Compound, Space group, Functional, "Energy of mixing ΔE_mix (reference states: K3B2Ta3O12 and K3B2Nb3O12, both in space group P-62m) [meV atom⁻¹]"
K3B2TaNb2O12, Amm2, PBEsol, 0.060